Calculated properties

triclinic Bi$_4$MgO$_8$ [P1, no. 1] was studied in r2SCAN, where its band center of the strongest IR absorption equals 319 cm^-1, its highest infrared intensity among the vibrational modes equals 1269 km/mol, its IR intensity summed over all modes equals 12758 km/mol and its maximum polar LO phonon wavenumber equals 646 cm^-1.
Within r2SCAN, CoPSe [Pbca] is found to have a band center of the strongest IR absorption of 386 cm^-1, a highest infrared intensity among the vibrational modes of 409 km/mol, an IR intensity summed over all modes of 1343 km/mol and a maximum polar LO phonon wavenumber of 461 cm^-1.
Within r2SCAN, monoclinic CaMgVO$_4$F [C2/c, no. 15] is found to have a band center of the strongest IR absorption of 803 cm^-1, a highest infrared intensity among the vibrational modes of 982 km/mol, an IR intensity summed over all modes of 4918 km/mol and a maximum polar LO phonon wavenumber of 941 cm^-1.
monoclinic CaNi$_2$O$_4$ [C2/c, no. 15] was studied in r2SCAN+U and HSE06, where its band center of the strongest IR absorption equals 501 cm^-1, its highest infrared intensity among the vibrational modes equals 599 km/mol, its IR intensity summed over all modes equals 3707 km/mol and its maximum polar LO phonon wavenumber equals 709 cm^-1.
InAlN2 [Pmc21] was studied in r2SCAN, where its band center of the strongest IR absorption equals 541 cm^-1, its highest infrared intensity among the vibrational modes equals 795 km/mol, its IR intensity summed over all modes equals 4013 km/mol and its maximum polar LO phonon wavenumber equals 804 cm^-1.
Ba4SbAsO [Cmcm] was studied in r2SCAN+rVV10 and r2SCAN, where its band center of the strongest IR absorption equals 234 cm^-1, its highest infrared intensity among the vibrational modes equals 701 km/mol, its IR intensity summed over all modes equals 3287 km/mol and its maximum polar LO phonon wavenumber equals 278 cm^-1.
Within r2SCAN+rVV10 and r2SCAN, trigonal WMo$_3$Se$_4$S$_4$ [P3m1, no. 156] is found to have a band center of the strongest IR absorption of 293 cm^-1, a highest infrared intensity among the vibrational modes of 148 km/mol, an IR intensity summed over all modes of 253 km/mol and a maximum polar LO phonon wavenumber of 462 cm^-1.
Within r2SCAN, Hf(CN2)2 [Pbcn] is found to have a band center of the strongest IR absorption of 2116 cm^-1, a highest infrared intensity among the vibrational modes of 9761 km/mol, an IR intensity summed over all modes of 18485 km/mol and a maximum polar LO phonon wavenumber of 2301 cm^-1.
Within r2SCAN+rVV10 and r2SCAN, triclinic PbMo$_2$O$_5$(SeO$_3$)$_2$ [P-1, no. 2] is found to have a band center of the strongest IR absorption of 677 cm^-1, a highest infrared intensity among the vibrational modes of 4116 km/mol, an IR intensity summed over all modes of 15978 km/mol and a maximum polar LO phonon wavenumber of 982 cm^-1.
monoclinic CaAgScSe$_3$ [P2$_1$/m, no. 11] was studied in r2SCAN, where its band center of the strongest IR absorption equals 174 cm^-1, its highest infrared intensity among the vibrational modes equals 835 km/mol, its IR intensity summed over all modes equals 2281 km/mol and its maximum polar LO phonon wavenumber equals 272 cm^-1.
Within r2SCAN, tetragonal LaScO$_2$S [P4mm, no. 99] is found to have a band center of the strongest IR absorption of 336 cm^-1, a highest infrared intensity among the vibrational modes of 2496 km/mol, an IR intensity summed over all modes of 4538 km/mol and a maximum polar LO phonon wavenumber of 579 cm^-1.
LiVP2O7 [P21] was studied in r2SCAN+U and HSE06, where its band center of the strongest IR absorption equals 1080 cm^-1, its highest infrared intensity among the vibrational modes equals 1313 km/mol, its IR intensity summed over all modes equals 9735 km/mol and its maximum polar LO phonon wavenumber equals 1256 cm^-1.
Within r2SCAN, monoclinic Ca$_2$YVO$_6$ [P2$_1$/c, no. 14] is found to have a band center of the strongest IR absorption of 166 cm^-1, a highest infrared intensity among the vibrational modes of 2072 km/mol, an IR intensity summed over all modes of 16265 km/mol and a maximum polar LO phonon wavenumber of 718 cm^-1.
montebrasite (LiAl(PO$_4$)(OH)) was studied in r2SCAN, where its band center of the strongest IR absorption equals 1076 cm^-1, its highest infrared intensity among the vibrational modes equals 821 km/mol, its IR intensity summed over all modes equals 6531 km/mol and its maximum polar LO phonon wavenumber equals 3574 cm^-1.
monoclinic MnScF$_5$ [C2/c, no. 15] was studied in r2SCAN+U and HSE06, where its band center of the strongest IR absorption equals 512 cm^-1, its highest infrared intensity among the vibrational modes equals 792 km/mol, its IR intensity summed over all modes equals 2685 km/mol and its maximum polar LO phonon wavenumber equals 688 cm^-1.
Within r2SCAN+rVV10 and r2SCAN, trigonal lead ferrocyanide (Pb$_2$Fe(CN)$_6$) [P-3, no. 147] is found to have a band center of the strongest IR absorption of 2072 cm^-1, a highest infrared intensity among the vibrational modes of 6034 km/mol, an IR intensity summed over all modes of 11000 km/mol and a maximum polar LO phonon wavenumber of 2112 cm^-1.
Within r2SCAN+U and HSE06, monoclinic SrFe$_2$O$_4$ [P2$_1$/c, no. 14] is found to have a band center of the strongest IR absorption of 584 cm^-1, a highest infrared intensity among the vibrational modes of 596 km/mol, an IR intensity summed over all modes of 4502 km/mol and a maximum polar LO phonon wavenumber of 787 cm^-1.
cubic Ga$_4$As$_3$P [P-43m, no. 215] was studied in r2SCAN, where its band center of the strongest IR absorption equals 342 cm^-1, its highest infrared intensity among the vibrational modes equals 896 km/mol, its IR intensity summed over all modes equals 1809 km/mol and its maximum polar LO phonon wavenumber equals 355 cm^-1.
hexagonal potassium diselenide (K$_2$Se$_2$) [P-62m, no. 189] was studied in r2SCAN+rVV10 and r2SCAN, where its band center of the strongest IR absorption equals 143 cm^-1, its highest infrared intensity among the vibrational modes equals 93.0 km/mol, its IR intensity summed over all modes equals 250 km/mol and its maximum polar LO phonon wavenumber equals 177 cm^-1.
Within r2SCAN, monoclinic bismuth metaphosphate (BiP$_3$O$_9$) [P2$_1$/c, no. 14] is found to have a band center of the strongest IR absorption of 1174 cm^-1, a highest infrared intensity among the vibrational modes of 1651 km/mol, an IR intensity summed over all modes of 12099 km/mol and a maximum polar LO phonon wavenumber of 1322 cm^-1.
Within r2SCAN+U and HSE06, monoclinic BaVF$_5$ [C2/c, no. 15] is found to have a band center of the strongest IR absorption of 537 cm^-1, a highest infrared intensity among the vibrational modes of 820 km/mol, an IR intensity summed over all modes of 2334 km/mol and a maximum polar LO phonon wavenumber of 671 cm^-1.
Na2Li3CoO4 [Pnnm] was studied in r2SCAN+U and HSE06, where its band center of the strongest IR absorption equals 639 cm^-1, its highest infrared intensity among the vibrational modes equals 747 km/mol, its IR intensity summed over all modes equals 4747 km/mol and its maximum polar LO phonon wavenumber equals 775 cm^-1.
orthorhombic CsYHgSe$_3$ [Cmcm, no. 63] was studied in r2SCAN+rVV10 and r2SCAN, where its band center of the strongest IR absorption equals 135 cm^-1, its highest infrared intensity among the vibrational modes equals 505 km/mol, its IR intensity summed over all modes equals 1151 km/mol and its maximum polar LO phonon wavenumber equals 216 cm^-1.
Al2(CN2)3 [R-3c] was studied in r2SCAN, where its band center of the strongest IR absorption equals 2174 cm^-1, its highest infrared intensity among the vibrational modes equals 6719 km/mol, its IR intensity summed over all modes equals 13279 km/mol and its maximum polar LO phonon wavenumber equals 2310 cm^-1.